Calculated properties

- IrSb3Se3S5 [#8]: DFT-HSE06 computed band gap 0.00 eV